Simulation summary

Ba4RhO6(11-20) slab in R-3c, top layer 2 Ba, then 2 O, from the bulk band edges
functional: r2SCAN meta-GGA
electron affinity χ: 2.19 eV

KZnAs(11-20) slab in P63/mmc, top layer half a plane of KZnAs, then KZnAs, from the bulk band edges
functional: HSE06 hybrid DFT
electron affinity χ: 2.70 eV

Na3Th(PO4)(P2O7) in P-1, (001) facet, top layer half a plane of O, then Na, from the bulk band edges
functional: r2SCAN meta-GGA
electron affinity χ: 1.70 eV

ternary skutterudite Rh2Ge3Se3(11-20) slab, top layer Se, then Ge, from the bulk band edges
functional: r2SCAN meta-GGA
electron affinity χ: 4.12 eV

AlVO4(100) slab in C2/m, top layer O, then V, from the bulk band edges
functional: r2SCAN meta-GGA
electron affinity χ: 6.97 eV

ordered Ge0.3125Si0.6875(010) slab in P1, top layer Si, then Ge, Si, Si and Ge, from the bulk band edges
functional: HSE06 hybrid DFT
electron affinity χ: 3.64 eV

SrSnSiO5(130) slab in C2/c, top layer 2 O, then O, from the bulk band edges
functional: HSE06 hybrid DFT
electron affinity χ: 2.80 eV

filled skutterudite ThRu4P12(211) slab, top layer P, then ThRu (out of ThRu2) and P, from the bulk band edges
functional: r2SCAN meta-GGA
electron affinity χ: 3.89 eV

Ca2TiO4(100) slab in Pnma, top layer Ca, then 2 O, from the bulk band edges
functional: HSE06 hybrid DFT
electron affinity χ: -0.43 eV

Zn3(BO3)2(100) slab in P-1, top layer half a plane of Zn2O4, then Zn, from the bulk band edges
functional: r2SCAN meta-GGA
electron affinity χ: 3.92 eV

Wadsley–Roth Nb9O21(PO4) in I-4, (120) facet, top layer O, then O, O, O and O, from the bulk band edges
functional: r2SCAN meta-GGA
electron affinity χ: 5.54 eV

Y2BiGaS6(100) slab in P21/m, top layer Bi, then half a plane of S and S, from the bulk band edges
functional: HSE06 hybrid DFT
electron affinity χ: 1.76 eV